Simulation summary

crystal	symmetry	case	functional	computed smallest valence-to-conduction band gap at the same k-point [eV]
Ca3HfMn2O9	P-3m1	on the lattice of Sr3HfMn2O9	r²SCAN	2.198